Computed values

| formula | system | method | remark | result |
|---|---|---|---|---|
| OH-terminated amorphous InGaZnO4 (6.9 OH nm⁻²) | C atom (bonded to O, and to O and Ga of the surface) of intact adsorbed CO, surface coverage 0.86 nm⁻² | PBEsol ΔSCF on r2SCAN+rVV10 geometries | not checked against measurements; one small patch, and a learned potential made the glass; the surface is metastable, as it has a lower form; at best metastable, as a reacted form is lower; a bond of the surface opens; less sure, as electrons probably drifted into a level that the hole pulls down | C 1s core-level shift with respect to O-bound C in gaseous CO -4.14 eV |
| clean (110) facet of Mo | reaction MoO2Cl2 → MoO2Cl* + Cl* at a full inhibitor layer of methanesulfonic acid (bound by MeSO3H → CH3SO3* + ½ H2; 5.9 per nm²), A = 1.54 nm², P = 10 Pa | transition-state theory on rev-vdW-DF2//r2SCAN+rVV10 | not checked against measurements; from a constrained structure, not a true saddle; includes a rearrangement of the surface; the inhibitors move aside, over an unknown barrier; the product can fall back, so it assumes a further step that takes 1 s; the top may be a constrained point on the way into the layer; with estimated vibrations | log10 of the net rate per site in s⁻¹ at 250 °C, for this reaction in the absence of competing ones -17.6; log10 of the net rate per site in s⁻¹ at 400 °C, for this reaction in the absence of competing ones -16.9; log10 of the net rate per site in s⁻¹ at 550 °C, for this reaction in the absence of competing ones -16.4 |
| Ag adatom on freestanding 1H-MoS2 (monolayer, ε = 2% biaxial tension) with one S vacancy on each side, nearest to each other | as adsorbed | r2SCAN+rVV10 | - | Bader charge of Ag 0.13 e; μ_Ag (Hirshfeld) 0.02 μB; total spin magnetic moment 1 μB; closest Ag–Mo distance 2.79 Å |
| an isolated pair of neutral P and Ba atoms | lowest electronic state found, relative to the separate atoms | scalar-relativistic Hartree-Fock | not checked against measurements | energy relative to the separated atoms at R = 0.6 Å 895.0 eV; energy relative to the separated atoms at R = 0.7 Å 543.8 eV; energy relative to the separated atoms at R = 0.8 Å 349.5 eV; energy relative to the separated atoms at R = 0.9 Å 238.4 eV; energy relative to the separated atoms at R = 1 Å 167.5 eV; energy relative to the separated atoms at R = 1.1 Å 117.1 eV |